Simulation summary

low-density a-InGaZnO<sub>4</sub> (ρ = 5.24 g/cm³), O atom (bonded to 2 Ga and 1 Zn; 3.98 Å from the defect) at an O vacancy (charge 0; the missing O was bonded to 1 In, 1 Ga and 2 Zn; nearest metals Ga at 1.5 Å, In at 1.9 Å, Zn at 2.4 Å, Zn at 2.5 Å and Zn at 3.6 Å)
functional: r2SCAN meta-GGA
remark: not checked against measurements; a learned potential made the glass; with the core hole its sign may differ
initial-state O 1s binding energy relative to the average for oxygen in the defect-free film: 0.03 eV
O 1s binding energy shift without final-state effects, relative to the same atom in the absence of the defect: -0.03 eV